Simulation summary

CaFeNiAs2, film with its surfaces parallel to the (100) planes, around 8 Å in thickness by r²SCAN (remark: not the ground state) → density of states within about 0.2 eV of the Fermi energy 0.395 states/eV per atom, spin polarization around the Fermi energy 24.52 %, maximum local spin moment 2.765 μ_B